DFT (PBEsol) gives NaLaSe$_2$ (R$\bar{3}$m) a formation energy of -1.72 eV per atom.